Calculated properties

* VSe$_2$ (vanadium diselenide), neutral vanadium-on-selenium antisite defect in a sheet, 36-atom cell: r²SCAN (remark: doubtful) net spin moment of the cell 10.99 μB, largest spin moment on one atom 1.935 μB
* beta-MgMoO4 [C2/m], Si substituting for O (site 2 of 5), 1 in 32: r²SCAN+rVV10 net spin moment of the cell 2 μB
* Y$_2$CoS$_2$Te$_2$O$_{14}$ [P$\bar{1}$, #2], hafnium substitutional on yttrium, 1 in 4: r²SCAN net spin moment of the cell 5 μB, largest spin moment on one atom 2.629 μB
* Ga2O3 [Ia-3], neutral Ga vacancy (site 1 of 2), 40-atom cell: r²SCAN net spin moment of the cell 3 μB, largest spin moment on one atom 0.602 μB
* scheelite calcium tungsten oxide, hafnium substitutional on calcium, 10% Hf: WC net spin moment of the cell 2 μB, largest spin moment on one atom 0.268 μB
* indium gallium phosphide InGa$_2$P$_3$ [P$\bar{4}$m2, #115], neutral vacancy on the indium sublattice, 24-atom cell: r²SCAN (remark: doubtful: the moment doesn't fit the electron count, so bands are partly filled on this k-mesh) net spin moment of the cell 1.466 μB, largest spin moment on one atom 0.241 μB
* nickel bismuth fluoride NiBi$_2$F$_8$, neutral vacancy on the fluorine sublattice (next to 2 Ni) in a sheet, 33-atom cell: BEEF-vdW net spin moment of the cell 5 μB, largest spin moment on one atom 1.656 μB
* zinc vanadium aluminum oxide ZnVAlO$_4$ [Imma, #74], titanium substitutional on vanadium, 1 in 4: HSE06 net spin moment of the cell 7 μB, largest spin moment on one atom 1.821 μB
* titanium vanadium oxide Ti$_2$VO$_6$ [P4$_2$/mnm, #136], neutral vacancy on the vanadium sublattice, 36-atom cell: r²SCAN0 (remark: doubtful) net spin moment of the cell 1 μB
* VSnS2Se2 [Cm], N substituting for Se (next to 1 Sn and 2 V), 1 in 12: HSEsol net spin moment of the cell 5.266 μB, largest spin moment on one atom 1.443 μB
* Mg$_2$Cd$_3$Se$_2$Te$_3$ [I$\bar{4}$m2, #119], bismuth substitutional on magnesium, 1 in 6: r²SCAN+rVV10 net spin moment of the cell 1 μB, largest spin moment on one atom 0.358 μB
* karrooite (magnesium dititanate), indium substitutional on magnesium, 1 in 6: LDA (remark: doubtful: the moment doesn't fit the electron count, so bands are partly filled on this k-mesh) net spin moment of the cell 0.625 μB, largest spin moment on one atom 0.067 μB
* 2H-cuprous aluminate [P6$_3$/mmc, #194], phosphorus substitutional on copper, 1 in 8: r²SCAN (remark: doubtful: the moment doesn't fit the electron count, so bands are partly filled on this k-mesh) net spin moment of the cell 0.875 μB, largest spin moment on one atom 0.176 μB
* Rb$_2$Cu$_2$STe [Amm2, #38], arsenic substitutional on sulfur, 1 in 6: r²SCAN+D3(BJ)-ATM net spin moment of the cell 1 μB, largest spin moment on one atom 0.267 μB
* CsBi2Br7 [P-1], neutral Br vacancy (site 4 of 7), 40-atom cell: r²SCAN+rVV10 net spin moment of the cell 1 μB, largest spin moment on one atom 0.298 μB
* BaVS$_2$O$_8$ [R$\bar{3}$, #148], tungsten substitutional on vanadium, 1 in 4: DD-RSH-CAM net spin moment of the cell 11 μB, largest spin moment on one atom 2.529 μB